With r2SCAN, we obtain for orthorhombic Hf2PdZn3 (Fmmm) a real permittivity ε′ at 633 nm of -4.5 and an ε2 at 633 nm of 22.

Calculations on tetragonal Sr2Pd4GeSb3 (P-4m2) with r2SCAN yield a real permittivity ε′ at 633 nm of -8.0 and an ε2 at 633 nm of 8.6.

With r2SCAN, we obtain for tetragonal Eu3Ag2 (P4/mbm) a real permittivity ε′ at 633 nm of -6.2 and an ε2 at 633 nm of 11.

With r2SCAN, we obtain for CaRuSb (P4/nmm) a real permittivity ε′ at 633 nm of 5.2 and an ε2 at 633 nm of 12.

With r²SCAN+rVV10, we obtain for monoclinic Y4GeTe2Se (P2/m) a real permittivity ε′ at 633 nm of 5.0 and an ε2 at 633 nm of 7.4.

With r2SCAN, we obtain for hexagonal barium titanium sulfide (P63/mmc) a real permittivity ε′ at 633 nm of 9.1 and an ε2 at 633 nm of 7.7.

With r2SCAN, we obtain for tetragonal CaScZn2 (P4/mmm) a real permittivity ε′ at 633 nm of -1.6 and an ε2 at 633 nm of 12.

Calculations on NbB2 (I41/amd) with r2SCAN yield a real permittivity ε′ at 633 nm of -24 and an ε2 at 633 nm of 15.

Calculations on rhombohedral BaMgPdAu (R3m) with r2SCAN yield a real permittivity ε′ at 633 nm of -6.9 and an ε2 at 633 nm of 10.

Calculations on orthorhombic Pd2SnP (Pnma) with r2SCAN yield a real permittivity ε′ at 633 nm of -6.4 and an ε2 at 633 nm of 24.

Calculations on Y6Ge2SbSe3 (C2/m) with r²SCAN+rVV10 yield a real permittivity ε′ at 633 nm of 6.2 and an ε2 at 633 nm of 9.8.

With r2SCAN, we obtain for tetragonal TmPd2Si2 (I4/mmm) a real permittivity ε′ at 633 nm of -5.6 and an ε2 at 633 nm of 12.

Calculations on Ca2Zn15In2 (R-3m) with r2SCAN yield a real permittivity ε′ at 633 nm of -16 and an ε2 at 633 nm of 40.

With r²SCAN+rVV10, we obtain for rhombohedral Ba2Ni2Ge (R-3m) a real permittivity ε′ at 633 nm of -0.26 and an ε2 at 633 nm of 10.

With r2SCAN, we obtain for monoclinic Pd2PbBi (Cm) a real permittivity ε′ at 633 nm of -9.8 and an ε2 at 633 nm of 25.

With r2SCAN, we obtain for Ca2Rh3Ir3B4 (P2/m) a real permittivity ε′ at 633 nm of 6.8 and an ε2 at 633 nm of 15.